First-principles data

Within HSE06 hybrid DFT, C substituting for O, with F added, near the a-HfO2/a-In2O3 interface (z = 6.4 Å into amorphous In2O3, with z = 0 at interface 1) (remark: one site in one model; shallow levels aren't counted; includes a wider rearrangement of the stack) is found to have a stable charge across the gap of amorphous In2O3 of 3 e.